First-principles data

Calculations on interstitial H near the interface of amorphous HfO2 on amorphous Al2O3 (5.8 Å into the amorphous HfO2 from interface 1, bonded to 1 O at charge +1, bonded to 3 Hf at charge -1, Fermi level at the VBM of amorphous HfO2, against H2 molecules) with r²SCAN (remark: one site in one model; not checked against measurements) yield a formation energy (q = +1) of -2.61 eV.

Calculations on ZrHCp2Cl adsorbed on Al-terminated D023-ZrAl3(110) with optB88-vdW//rev-vdW-DF2 (remark: the same calculation in rev-vdW-DF2 missed its lab check; some starts fell apart, so it may be short-lived) yield a formation energy referenced to solid Zr and gas-phase CH<sub>4</sub>, HCl and H<sub>2</sub> of 6.10 eV.

Calculations on further B atom added to Ir(211) with an existing B coverage of 3.7 atoms nm⁻² (1.09 nm² cell) with r²SCAN+rVV10//rev-vdW-DF2 (remark: the same calculation in rev-vdW-DF2 missed its lab check on clean surfaces) yield a reaction energy of formation from gaseous BH<sub>3</sub> and gaseous H<sub>2</sub> of -1.31 eV and a ΔΔE_ads vs. clean surface (positive = weaker binding) of 1.18 eV.

Calculations on an interstitial C atom close to the interface between SiO<sub>2</sub> and 4H-SiC(11-20) (4.6 Å into the amorphous SiO2 from interface 2, bonded to 1 O + 1 Si at charge +2, bonded to 1 O + 2 Si at charge -2, Fermi level at the VBM of 4H-SiC, against graphite) with r²SCAN (remark: one site in one model; not converged with the cell's size; not checked against measurements) yield a formation energy (q = -1) of 6.84 eV and a formation energy (q = -2) of 10.01 eV.

With HISS, we obtain for interstitial H near the interface of GeO2 on Ge(111) (2.9 Å into the Ge from interface 1, bonded to 1 Ge at charge +1, bonded to 1 Ge at charge -1, Fermi level at the VBM of Ge, against H2 molecules) (remark: one site in one model; not checked against measurements) a formation energy (q = 0) of 1.20 eV and a formation energy (q = -1) of 1.82 eV.

Calculations on substitutional F on the O site in amorphous Ga-Zn-O (Ga:Zn = 1:2) (at an O site originally bonded to Ga at 1.86 Å, Ga at 1.88 Å, Zn at 1.96 Å, Fermi level at the conduction band minimum, against ½F2 and ½O2) with HSE06 (remark: a learned potential made the glass; not checked against measurements; one site in one model) yield a defect formation energy, q = +1 of -0.12 eV and a defect formation energy, q = -1 of 0.72 eV.

With DD-PBE0, we obtain for the N<sub>2</sub> interstitial in amorphous Ga-Zn oxide with a cation ratio of Ga:Zn = 2:1 (mean over sites beside voids, Fermi level at the conduction band minimum, against N2 gas) (remark: a learned potential made the glass; not checked against measurements; without dispersion) a defect formation energy, q = 0 of 0.85 eV.

With RPBE//rev-vdW-DF2, we obtain for SiH<sub>2</sub>CH<sub>3</sub> on the Ni/Si-terminated (111) facet of NiSi after preadsorption of 1.9 Cp rings per nm² (1.54 nm² cell) (remark: the same calculation in rev-vdW-DF2 missed its lab check on clean surfaces) a formation energy w.r.t. CH<sub>4</sub>(g) + SiH<sub>4</sub>(g) + H<sub>2</sub>(g) of -0.13 eV.